First-principles data

Co3Cu3Te2O12 [I2_13, cubic] was studied in r2SCAN+U with independent particles and r2SCAN+U's gap, at long wavelengths, where its long-wavelength birefringence in the independent-particle approximation equals 0.011 and its independent-particle refractive index in the long-wavelength limit equals 2.20.

Within r2SCAN+rVV10 with independent particles and HSE06's gap, at long wavelengths, Sb3AsS6 [Pmc21] is found to have a long-wavelength birefringence in the independent-particle approximation of 0.667 and an independent-particle refractive index in the long-wavelength limit of 3.41.

Al2CuAgTe4 [I-4, tetragonal] was studied in r2SCAN with independent particles and HSE06's gap, at long wavelengths, where its long-wavelength birefringence in the independent-particle approximation equals 0.018 and its independent-particle refractive index in the long-wavelength limit equals 2.75.

Tl2Cu3Se6O18 [P-1, triclinic] was studied in r2SCAN+U with independent particles and r2SCAN+U's gap, at long wavelengths, where its long-wavelength birefringence in the independent-particle approximation equals 0.157 and its independent-particle refractive index in the long-wavelength limit equals 2.10.

AlZnSbTe [Pmm2, orthorhombic] was studied in r2SCAN with independent particles and HSE06's gap, at long wavelengths, where its long-wavelength birefringence in the independent-particle approximation equals 0.042 and its independent-particle refractive index in the long-wavelength limit equals 2.99.

Within r2SCAN with independent particles and HSE06's gap, at long wavelengths, Mg3Ca4H14 [P-62m, hexagonal] is found to have a long-wavelength birefringence in the independent-particle approximation of 0.054 and an independent-particle refractive index in the long-wavelength limit of 1.94.

Within r2SCAN with independent particles and HSE06's gap, at long wavelengths, ZrSrO3 [Pnma, orthorhombic] is found to have a long-wavelength birefringence in the independent-particle approximation of 0.010 and an independent-particle refractive index in the long-wavelength limit of 1.98.

Y3Ge6N11 [P4bm, tetragonal] was studied in r2SCAN with independent particles and HSE06's gap, at long wavelengths, where its long-wavelength birefringence in the independent-particle approximation equals 0.013 and its independent-particle refractive index in the long-wavelength limit equals 2.23.

cubic GaKRb2F6 was studied in r2SCAN with independent particles and HSE06's gap, at long wavelengths, where its long-wavelength birefringence in the independent-particle approximation equals 0.000 and its independent-particle refractive index in the long-wavelength limit equals 1.43.

Within r2SCAN with independent particles and HSE06's gap, at long wavelengths, VY3O6 [Ibca, orthorhombic] is found to have a long-wavelength birefringence in the independent-particle approximation of 0.011 and an independent-particle refractive index in the long-wavelength limit of 1.91.

RbMo3Cl7 [C2/c] was studied in r2SCAN+U+rVV10 with independent particles and r2SCAN+U+rVV10's gap, at long wavelengths, where its long-wavelength birefringence in the independent-particle approximation equals 0.032 and its independent-particle refractive index in the long-wavelength limit equals 2.30.

Within r2SCAN with independent particles and HSE06's gap, at long wavelengths, ScP3O9 [Cc] is found to have a long-wavelength birefringence in the independent-particle approximation of 0.016 and an independent-particle refractive index in the long-wavelength limit of 1.59.

Within r2SCAN+U with independent particles and r2SCAN+U's gap, at long wavelengths, Na3Cu2FeO6 [C2/m] is found to have a long-wavelength birefringence in the independent-particle approximation of 0.476 and an independent-particle refractive index in the long-wavelength limit of 2.60.

Within r2SCAN with independent particles and HSE06's gap, at long wavelengths, Lu2TeO6 [P4_2/mnm, tetragonal] is found to have a long-wavelength birefringence in the independent-particle approximation of 0.080 and an independent-particle refractive index in the long-wavelength limit of 1.92.

h-InYO3 was studied in r2SCAN+rVV10 with independent particles and HSE06's gap, at long wavelengths, where its long-wavelength birefringence in the independent-particle approximation equals 0.012 and its independent-particle refractive index in the long-wavelength limit equals 1.95.

brownmillerite Sr2In2O5 [Ima2] was studied in an independent-particle absorption spectrum (r2SCAN, shifted to HSE06's gap), where its long-wavelength birefringence in the independent-particle approximation equals 0.035, its polarization-dependent absorption edge shift equals 0.21 eV, its independent-particle refractive index in the long-wavelength limit equals 1.91, its high-frequency dielectric constant ε_∞ in the independent-particle approximation equals 3.64, its abs. coeff. (589 nm) equals 0.00 per μm and its birefringence at 589 nm (if below the direct band gap) equals 0.041.